Simulation summary

r2SCAN on HSE06 geometries predicts that a zirconium–hafnium defect pair (Zr_Al–Hf_Al) in wurtzite aluminum nitride [P6₃mc, no. 186] (charge 0, spin 1, about Cs symmetry, nucleus: Al with 4 N at 1.85 to 1.89 Å, 3.23 Å from the atom with the most spin, mean of 2 alike) (remark: the ground state is unsure) has a ²⁷Al CQ of 2.46 MHz and a spin-up minus spin-down electron count in the atom's Voronoi cell of 0.009 electrons.